DFT results

DFT (LDA) gives YIr₄Ga₆ (I-42m, tetragonal) (remark: doubtful: it includes the strain energy of another functional's geometry) a formation enthalpy of -0.47 eV per atom.
DFT (PBEsol) predicts that CaZnP (C2/m, monoclinic) has a formation enthalpy of -0.78 eV per atom.
DFT (PBEsol) predicts that CuInSn (R-3m) has a formation enthalpy of -0.03 eV per atom.
PET-OMat-S (machine-learned potential) predicts that Ba2Si3 (Cmcm) has a formation enthalpy of -0.37 eV per atom.
SevenNet-0 (machine-learned potential) gives Cs2CeI6 (Fm-3m) a formation enthalpy of -1.55 eV per atom.
r2SCAN+D3(BJ) predicts that Mg₂SeIBr (C2/m, monoclinic) has a formation enthalpy of -1.60 eV per atom.
MACE-MPA-0 (machine-learned potential) predicts that Co₆BSnPb (F-43m, cubic) has a formation enthalpy of 0.10 eV per atom.
SG4 predicts that Zn₂Sn₂BiAsSb₂ (P1, triclinic) has a formation enthalpy of 0.03 eV per atom.
DFT (r2SCAN) gives Co6SiGe3 (Cm) a formation enthalpy of -0.02 eV per atom.
MACE-MPA-0 (machine-learned potential) gives Co₃PdNi₂ (P3m1, trigonal) a formation enthalpy of 0.07 eV per atom.
MACE-MPA-0 (machine-learned potential) gives platinum dioxide (Pa-3, cubic) a formation enthalpy of -0.56 eV per atom. In experiments on PtO2 (phase not stated), the formation enthalpy is -133.98 kJ/mol (298 K).
DFT (LDA) predicts that Ti3VMo4Pd4 (I4mm) (remark: doubtful: it includes the strain energy of another functional's geometry) has a formation enthalpy of -0.35 eV per atom.
DFT (PBEsol) predicts that NbRhAu (I4mm, tetragonal) has a formation enthalpy of -0.33 eV per atom.
RPA@r2SCAN predicts that NbV₃B₄ (Cm, monoclinic) has a formation enthalpy of -0.80 eV per atom.
DFT (PBEsol) gives ordered In₀.₂₅Al₀.₁₂₅Ga₀.₆₂₅Sb₀.₂₅As₀.₇₅ (Fmm2, orthorhombic) a formation enthalpy of -0.22 eV per atom.
PET-OMAD-S (machine-learned potential) predicts that Ga₇N₄P₃ (R3m, rhombohedral) has a formation enthalpy of -0.30 eV per atom.
hybrid DFT (HSE06) gives PdCu₃ (P6₃/mmc, hexagonal) (remark: doubtful: it includes the strain energy of another functional's geometry) a formation enthalpy of -0.15 eV per atom.
DFT (PBEsol) gives ordered LaPdSi₀.₅Ge₁.₅ (Amm2, orthorhombic) a formation enthalpy of -0.88 eV per atom.
r2SCAN+rVV10 predicts that ordered MgIn₀.₇₅Ga₀.₂₅ (P4/mmm, tetragonal) has a formation enthalpy of -0.13 eV per atom.
SCAN+rVV10 predicts that ZrSn₃S₈ (P3m1, trigonal) (remark: doubtful: it includes the strain energy of another functional's geometry) has a formation enthalpy of -0.84 eV per atom.
DFT (PBEsol) gives Rb₃Li₃ZnCd₂S₆ (F222, orthorhombic) a formation enthalpy of -1.10 eV per atom.
DFT (r2SCAN) predicts that Cs₂TaBr₆ (P-3m1, trigonal) has a formation enthalpy of -1.64 eV per atom.
r2SCAN+SOC predicts that SrIr₄Ga₂Ge₄ (I-42m, tetragonal) (remark: doubtful: it includes the strain energy of another functional's geometry) has a formation enthalpy of -0.54 eV per atom.
rev-vdW-DF2 gives a sheet of Pt₂PdSe₆ (P-31m, trigonal) (1-layer slab) a formation enthalpy of -0.23 eV per atom.
r2SCAN+SOC predicts that TaPt₂Si₃ (Pmc2₁, orthorhombic) (remark: doubtful: it includes the strain energy of another functional's geometry) has a formation enthalpy of -0.61 eV per atom.
DFT (PBEsol) gives ZnGa₂SiAs₄ (I-42m, tetragonal) a formation enthalpy of -0.24 eV per atom.
DFT (LDA) gives a sheet of 1T''-vanadium ditelluride (1-layer slab) (remark: doubtful: it includes the strain energy of another functional's geometry) a formation enthalpy of -0.15 eV per atom.
r2SCAN+D3(BJ) predicts that ZrSnS2Se2 (C2/m) has a formation enthalpy of -1.07 eV per atom.
MS1 predicts that Ba3Bi2S8 (P-3m1) has a formation enthalpy of -0.96 eV per atom.
PET-OMAD-S (machine-learned potential) gives WPt₈ (I4/mmm, tetragonal) a formation enthalpy of -0.23 eV per atom.
DFT (LDA) gives ordered Ba₀.₅Sr₀.₅Bi₂O₄ (Cm, monoclinic) (remark: doubtful: it includes the strain energy of another functional's geometry) a formation enthalpy of -1.95 eV per atom.
rSCAN gives ordered Hf₀.₁₂₅Zr₀.₂₅Ti₀.₆₂₅N (R3m, rhombohedral) (remark: doubtful: it includes the strain energy of another functional's geometry) a formation enthalpy of -1.95 eV per atom.